Calculated properties

We ran HSE06 on F on C's site next to a vacancy of C in 4H-SiC in P63mc (on the hexagonal site of C and the quasi-cubic site of C, net spin 0 μB at charge +1 and 1 μB at charge 0, in a metastable form at charge 0) (remark: it has rearranged away from the named sites; such energies were too low in their lab check) and found that its vertical emission energy if radiative (electron capture at charge +1) is 0.31 eV, its vertical photoionization energy (electron release from charge 0) is 1.27 eV, its vertical emission energy if radiative (hole capture at charge 0) is 1.87 eV and its vertical photoionization energy (hole release from charge +1) is 2.83 eV.